Computed values

amorphous InGaZnO4 (cooled at 3 K/ps), O atom (bonded to 2 In and 1 Ga; 4.00 Å from the defect) at interstitial H (charge -1; as a hydroxyl; nearest metals Ga at 2.4 Å, Ga at 2.4 Å, Zn at 2.5 Å, In at 3.1 Å and In at 3.2 Å)
functional: r2SCAN meta-GGA
remark: not checked against measurements; a learned potential made the glass; metals trap two of the electrons, and in HSE06 such forms are almost never as stable as charge +1; includes a lasting rearrangement of the glass; without the cell's charged background, about 0.2 eV higher per unit of positive charge; with the core hole its sign may differ
initial-state O 1s binding-energy shift (relative to its element's mean in the defect-free film): -0.41 eV
initial-state O 1s binding-energy shift (relative to the same atom without the defect): -0.03 eV

amorphous In-Ga-O with In:Ga = 1:1, O atom (bonded to 1 In and 2 Ga; 2.98 Å from the defect) at an O vacancy (charge 0; the missing O was bonded to 3 In and 1 Ga; nearest metals Ga at 1.8 Å, In at 1.8 Å, In at 2.2 Å, In at 2.5 Å and Ga at 3.3 Å)
functional: r2SCAN meta-GGA
remark: not checked against measurements; a learned potential made the glass; with the core hole its sign may differ
initial-state O 1s binding-energy shift (relative to its element's mean in the defect-free film): -0.06 eV
initial-state O 1s binding-energy shift (relative to the same atom without the defect): -0.04 eV

amorphous Ga-Zn-O with Ga:Zn = 1:1, O atom (bonded to 2 Ga and 2 Zn; 3.61 Å from the defect) at an O vacancy (charge +2; the missing O was bonded to 2 Ga and 2 Zn; nearest metals Ga at 2.5 Å, Zn at 2.6 Å, Zn at 3.0 Å, Ga at 3.1 Å and Zn at 3.1 Å)
functional: r2SCAN meta-GGA
remark: not checked against measurements; a learned potential made the glass; without the cell's charged background, about 0.2 eV higher per unit of positive charge; with the core hole its sign may differ
initial-state O 1s binding-energy shift (relative to its element's mean in the defect-free film): 0.31 eV
initial-state O 1s binding-energy shift (relative to the same atom without the defect): 0.21 eV

amorphous InGaZnO_x (In/Ga/Zn molar ratio 1/1/4), O atom (bonded to 1 In, 1 Ga and 1 Zn; 3.37 Å from the defect) at an O vacancy (charge +2; the missing O was bonded to 1 Ga and 3 Zn; nearest metals Zn at 1.8 Å, Zn at 2.3 Å, Zn at 2.3 Å, Ga at 2.3 Å and Ga at 3.2 Å)
functional: r2SCAN meta-GGA
remark: not checked against measurements; a learned potential made the glass; includes a lasting rearrangement of the glass; without the cell's charged background, about 0.2 eV higher per unit of positive charge; with the core hole its sign may differ
initial-state O 1s binding-energy shift (relative to its element's mean in the defect-free film): -0.40 eV
initial-state O 1s binding-energy shift (relative to the same atom without the defect): -0.10 eV

amorphous InGaZnO_x (In/Ga/Zn molar ratio 4/2/3), O atom (bonded to 2 In and 1 Zn; 2.91 Å from the defect) at an O vacancy holding two H (charge +2; as one H on metal and a hydroxyl; the missing O was bonded to 1 In, 1 Ga and 2 Zn; nearest metals Ga at 1.8 Å, Zn at 2.1 Å, In at 2.5 Å, Zn at 2.9 Å and Zn at 3.5 Å)
functional: r2SCAN meta-GGA
remark: not checked against measurements; a learned potential made the glass; without the cell's charged background, about 0.2 eV higher per unit of positive charge; with the core hole its sign may differ
initial-state O 1s binding-energy shift (relative to its element's mean in the defect-free film): -0.11 eV
initial-state O 1s binding-energy shift (relative to the same atom without the defect): 0.21 eV

amorphous InGaZnO_x (In/Ga/Zn molar ratio 1/2/1), O atom (bonded to 2 In and 1 Ga; to 1 In, 1 Ga and 1 Zn without the defect; 2.55 Å from the defect) at interstitial H (charge -1; as H on metal; nearest metals Zn at 1.6 Å, Ga at 1.8 Å, In at 3.1 Å, Ga at 3.2 Å and Ga at 3.2 Å)
functional: r2SCAN meta-GGA
remark: not checked against measurements; a learned potential made the glass; usually not the lowest form at this charge; without the cell's charged background, about 0.2 eV higher per unit of positive charge; with the core hole its sign may differ
initial-state O 1s binding-energy shift (relative to its element's mean in the defect-free film): -0.98 eV
initial-state O 1s binding-energy shift (relative to the same atom without the defect): -0.34 eV

amorphous InGaZnO_x (In/Ga/Zn molar ratio 3/2/1), O atom (bonded to 3 In and 1 Ga; 3.35 Å from the defect) at interstitial H (charge -1; as a hydroxyl; nearest metals Zn at 2.5 Å, Ga at 2.5 Å, In at 2.7 Å, In at 2.8 Å and Ga at 3.0 Å)
functional: r2SCAN meta-GGA
remark: not checked against measurements; a learned potential made the glass; metals trap two of the electrons, and in HSE06 such forms are almost never as stable as charge +1; without the cell's charged background, about 0.2 eV higher per unit of positive charge; with the core hole its sign may differ
initial-state O 1s binding-energy shift (relative to its element's mean in the defect-free film): 0.02 eV
initial-state O 1s binding-energy shift (relative to the same atom without the defect): -0.30 eV

amorphous InGaZnO_x (In/Ga/Zn molar ratio 1/3/6), O atom (bonded to 1 Ga and 2 Zn; 3.22 Å from the defect) at an O vacancy (charge +2; the missing O was bonded to 2 Ga and 2 Zn; nearest metals Zn at 2.4 Å, Ga at 2.4 Å, Zn at 2.5 Å, Ga at 3.0 Å and Zn at 3.1 Å)
functional: r2SCAN meta-GGA
remark: not checked against measurements; a learned potential made the glass; without the cell's charged background, about 0.2 eV higher per unit of positive charge; with the core hole its sign may differ
initial-state O 1s binding-energy shift (relative to its element's mean in the defect-free film): -0.15 eV
initial-state O 1s binding-energy shift (relative to the same atom without the defect): 0.10 eV

amorphous In-Ga-Zn oxide (In:Ga:Zn = 2:1:3), O atom (neighbours Ga at 1.90 Å (which has 5 O), Zn at 2.09 Å (5 O), In at 2.10 Å (5 O), Zn at 2.12 Å (4 O); 3.79 Å from the defect) at interstitial H (charge -1; as H on metal; nearest metals Zn at 1.6 Å, Zn at 1.9 Å, Zn at 2.8 Å, Zn at 3.0 Å and In at 3.1 Å)
functional: r2SCAN meta-GGA
remark: not checked against measurements; a learned potential made the glass; the structure isn't a minimum in HSE06; usually not the lowest form at this charge; without the cell's charged background, about 0.2 eV higher per unit of positive charge; with the core hole its sign may differ
initial-state O 1s binding-energy shift (relative to its element's mean in the defect-free film): -0.09 eV
initial-state O 1s binding-energy shift (relative to the same atom without the defect): -0.39 eV

amorphous InGaZnO_x (In/Ga/Zn molar ratio 1/3/2), O atom (bonded to 2 Ga and 1 Zn; 2.84 Å from the defect) at an O vacancy holding two H (charge 0; as two H on metals; the missing O was bonded to 2 Ga and 1 Zn; nearest metals Ga at 1.9 Å, Ga at 2.0 Å, Zn at 2.2 Å, Ga at 3.1 Å and Ga at 3.2 Å)
functional: r2SCAN meta-GGA
remark: not checked against measurements; a learned potential made the glass; with the core hole its sign may differ
initial-state O 1s binding-energy shift (relative to its element's mean in the defect-free film): -0.21 eV
initial-state O 1s binding-energy shift (relative to the same atom without the defect): -0.27 eV

amorphous InGaZnO_x (In/Ga/Zn molar ratio 2/1/1), O atom (neighbours Ga at 1.98 Å (which has 4 O), In at 2.12 Å (5 O), Zn at 2.15 Å (5 O), In at 2.19 Å (6 O); 3.67 Å from the defect) at interstitial H (charge -1; as H on metal; nearest metals Ga at 1.8 Å, In at 2.0 Å, Zn at 2.5 Å, In at 3.1 Å and Ga at 3.2 Å)
functional: r2SCAN meta-GGA
remark: not checked against measurements; a learned potential made the glass; usually not the lowest form at this charge; without the cell's charged background, about 0.2 eV higher per unit of positive charge; with the core hole its sign may differ
initial-state O 1s binding-energy shift (relative to its element's mean in the defect-free film): 0.02 eV
initial-state O 1s binding-energy shift (relative to the same atom without the defect): -0.48 eV

amorphous In-Ga oxide (In:Ga = 2:1), O atom (bonded to 3 In and 1 Ga; 2.50 Å from the defect) at an O vacancy holding two H (charge +2; as one H on metal and a hydroxyl; the missing O was bonded to 4 In; nearest metals In at 2.1 Å, In at 2.2 Å, In at 2.3 Å, In at 2.6 Å and In at 3.6 Å)
functional: r2SCAN meta-GGA
remark: not checked against measurements; a learned potential made the glass; without the cell's charged background, about 0.2 eV higher per unit of positive charge; with the core hole its sign may differ
initial-state O 1s binding-energy shift (relative to its element's mean in the defect-free film): 0.53 eV
initial-state O 1s binding-energy shift (relative to the same atom without the defect): 0.54 eV

amorphous Ga$_{2}$O$_{3}$, O atom (bonded to 4 Ga; 3.21 Å from the defect) at an O vacancy holding one H (charge +1; as H on metal; the missing O was bonded to 4 Ga; nearest metals Ga at 1.8 Å, Ga at 2.1 Å, Ga at 2.2 Å, Ga at 2.3 Å and Ga at 3.4 Å)
functional: r2SCAN meta-GGA
remark: not checked against measurements; a learned potential made the glass; without the cell's charged background, about 0.2 eV higher per unit of positive charge; with the core hole its sign may differ
initial-state O 1s binding-energy shift (relative to its element's mean in the defect-free film): 0.50 eV
initial-state O 1s binding-energy shift (relative to the same atom without the defect): 0.19 eV

amorphous InGaZnO_x (In/Ga/Zn molar ratio 3/1/2), O atom (bonded to 2 In and 1 Ga; to 3 In and 1 Ga without the defect; 2.89 Å from the defect) at interstitial H (charge +1; as a hydroxyl; nearest metals In at 2.6 Å, In at 2.7 Å, Ga at 2.9 Å, In at 3.0 Å and Ga at 3.1 Å)
functional: r2SCAN meta-GGA
remark: not checked against measurements; a learned potential made the glass; without the cell's charged background, about 0.2 eV higher per unit of positive charge; with the core hole its sign may differ
initial-state O 1s binding-energy shift (relative to its element's mean in the defect-free film): -0.01 eV
initial-state O 1s binding-energy shift (relative to the same atom without the defect): 0.14 eV

amorphous In2O3, O atom (bonded to 4 In; 3.93 Å from the defect) at an O vacancy holding two H (charge +2; as one H on metal and a hydroxyl; the missing O was bonded to 4 In; nearest metals In at 2.0 Å, In at 2.3 Å, In at 2.4 Å, In at 3.0 Å and In at 3.7 Å)
functional: r2SCAN meta-GGA
remark: not checked against measurements; a learned potential made the glass; without the cell's charged background, about 0.2 eV higher per unit of positive charge; with the core hole its sign may differ
initial-state O 1s binding-energy shift (relative to its element's mean in the defect-free film): 0.11 eV
initial-state O 1s binding-energy shift (relative to the same atom without the defect): -0.05 eV

amorphous InGaZnO_x (In/Ga/Zn molar ratio 2/2/1), O atom (bonded to 3 In and 1 Ga; 2.94 Å from the defect) at interstitial H (charge +1; as a hydroxyl; nearest metals Ga at 2.3 Å, Ga at 2.5 Å, Ga at 2.5 Å, In at 2.6 Å and Zn at 3.0 Å)
functional: r2SCAN meta-GGA
remark: not checked against measurements; a learned potential made the glass; without the cell's charged background, about 0.2 eV higher per unit of positive charge; with the core hole its sign may differ
initial-state O 1s binding-energy shift (relative to its element's mean in the defect-free film): 0.09 eV
initial-state O 1s binding-energy shift (relative to the same atom without the defect): 0.16 eV